{"compound": "Fm-3m YSe(100) grown on Fm-3m LuN(100)", "method": "r2SCAN+rVV10", "shortest distance across the interface [Å]": 2.36, "interface dipole barrier [eV]": -0.18}
{"compound": "Al substituting for Si at the type-A NiSi2(111)/Si(111) interface", "system": "1.95 x 10^14 cm^-2", "method": "DFT (r2SCAN)", "remark": "an idealized interface; this method failed its lab check", "segregation energy from bulk Si [eV]": -1.54, "interface segregation energy with respect to a bulk-like site in NiSi2 [eV]": 0.43, "partitioning energy (bulk NiSi2 minus bulk Si) [eV]": -1.97, "ΔΦBn (doped − undoped) [eV]": 0.08}